Task: estimate the r²SCAN+rVV10 result for the etch step *PdBr + *Br → PdBr2(g) (the Pd is an adatom, and takes Br from the terrace) on Br-covered Pd(111) (1.0 Br atoms per nm² on the terrace) (1.05 nm² surface cell) (remark: r2SCAN+rVV10's magnetism here may be an artefact; the saddle may be that of another motion).
Answer: q_TS(Br) of the reacting atom (Bader) -0.29 e